Calculated properties

HfPt2S6 (R-3, No. 148) by r²SCAN+D3(BJ) → cell length a 6.060 Å, cell parameter along the c axis 17.29 Å, crystallographic density Dx 6.894 g/cm^3, mean nearest-neighbour distance 2.416 Å
Na2ThAs2 (P-3m1, No. 164) by DFT (r2SCAN) → calculated direct gap Eg,dir 1.885 eV
BaNiRhGe2 (I-4m2, No. 119) by vdW-DF3-opt1 → volume 20.3 Å³ per atom
YPt2Al3 (P6/mmm, No. 191) by DFT (PBEsol) → DOS within ~0.2 eV of EF 0.410 states/eV per atom, arithmetic mean of the Voigt and Reuss shear moduli 74.28 GPa, Young's modulus (Voigt–Reuss–Hill average) 189.5 GPa, elastic tensor component C11 214.6 GPa, elastic tensor component C12 82.47 GPa, elastic tensor component C13 96.16 GPa
KVOBr3Cl (P1), -0.75% biaxial strain in the (001) plane by DFT (r2SCAN) (remark: without LO-TO splitting) → maximum zone-center phonon frequency (no LO-TO splitting) 1008 cm-1
YNaO2 (C2/m) by B1WC → calculated direct gap Eg,dir 5.812 eV
anti-CdI2-type tantalum hemicarbide, -0.8% (11-20) biaxial strain by DFT (r2SCAN) → DOS within ~0.2 eV of EF 0.231 states/eV per atom, ΔE vs. the undeformed cell 3.153 meV atom⁻¹, average in-plane normal stress (+ tensile, − compressive) -4.659 GPa
RbLiTe (P4/nmm, No. 129) by DFT (PBEsol) → volume 31.3 Å³ per atom
SrAg2PbCl6 (R-3, No. 148), under 3 GPa by SCAN+rVV10 → volume 25.3 Å³ per atom
Sc3CoAl3Sn2 (P-62m, No. 189), cell parameters taken from Sc3CoAl3Ge2 by HSE12s → calculated VBM–CBM gap 0.00 eV
ScNb2Si2 (P4/mbm, No. 127) by r²SCAN+SOC → calculated VBM–CBM gap 0.00 eV
RbBaSrTlI6 (R3, No. 146) by PET-OMAD-S+D3(BJ) (machine-learned potential) (remark: doubtful: it relaxed to a cell whose proportions differ from the given one's by over 8%) → compression modulus 14 GPa
ZnS (zinc sulfide) (P3m1, No. 156), +1.6% (0001) biaxial strain by HISS → calculated VBM–CBM gap 3.80 eV; vs expt.: unstrained ZnS (sphalerite, F-43m): band gap 3.6 eV (at Γ)
BaScHg2Al2 (P-3m1) by SevenNet-l3i5 (machine-learned potential) → minimum optical phonon frequency ω_min at the Γ point (imaginary modes negative) 52.58 cm-1
SnSi4Ge2C (Pm) by AM05 → DOS within ~0.2 eV of EF 0.126 states/eV per atom
Ta2Si (ditantalum silicide) (I4/mcm, No. 140), +1.2% (110) biaxial strain by hybrid DFT (HSE06) → calculated VBM–CBM gap 0.00 eV; vs expt.: unstrained Ta2Si (I4/mcm): band gap 0 eV (metallic, no gap)